{"formula": "monoclinic (P21/c) ZrO2 with Al on 12.5% of the cation sites and compensating vacancies on 3.12% of the O sites, with the dopants filling adjacent cation planes in turn, normal to the polar phase's a axis", "case": "Zr28Al4O62 cell at its equilibrium lattice parameters", "xc": "HSE06 hybrid DFT", "remark": "not checked against measurements", "mean optical permittivity": 4.30}
{"formula": "P21/c-phase ZrO2 with 3.12% of the cation sites taken by La and 1.56% of the anion sites taken by Cl", "case": "fully relaxed, single Zr31LaO63Cl SQS", "xc": "DFT (PBEsol)", "remark": "not checked against measurements", "mean optical permittivity": 5.35}